Calculated properties

When the rubidium neptunium fluoride Rb₃NpF₆ (space group C2) is calculated with DFT (r2SCAN), the absolute value of the spin moment μ_S at the Np site (SOC included) is 3.27 μ_B and the net spin magnetic moment including spin–orbit interaction is 3.88 μB per formula unit. When the sodium cerium bismuth sulfide Na₂CeBiS₄ (space group P2/m) is calculated with DFT (r2SCAN), the absolute value of the spin moment μ_S at the Ce site (SOC included) is 0.98 μ_B and the net spin magnetic moment including spin–orbit interaction is 0.99 μB per formula unit. When HfV2Pd9 (space group I4/mmm) is calculated with DFT (r2SCAN), the absolute value of the spin moment μ_S at the V site (SOC included) is 1.63 μ_B. When BiZnFeO5 (space group P21/c) is calculated with r2SCAN+U, the absolute value of the spin moment μ_S at the Fe site (SOC included) is 3.87 μ_B. We ran DFT (r2SCAN) on the Mn-Ir compound Mn₅Ir (space group C2/m) and found that its absolute value of the spin moment μ_S at the Ir site (SOC included) is 0.17 μ_B. We ran DFT (r2SCAN) on the calcium silver plutonium oxide Ca₂AgPuO₆ (space group C2/m) and found that its absolute value of the spin moment μ_S at the Pu site (SOC included) is 1.09 μ_B. We ran r2SCAN+U on NaUO(PO₄) (space group C2/c) and found that its absolute value of the spin moment μ_S at the U site (SOC included) is 1.55 μ_B. We ran r2SCAN+rVV10 on AuSe₄S₂Cl₂ (space group P1̄) and found that its absolute value of the spin moment μ_S at the Au site (SOC included) is 0.32 μ_B.